DFT results

1. LaYIrGa(010) surface in Amm2, orthorhombic, 4.2 Å thick film: HSE06 calculated band gap 0.00 eV
2. Cs$_2$ThCl$_6$(111) surface in Fm-3m, cubic, 12.3 Å thick film: HSE06 calculated band gap 6.68 eV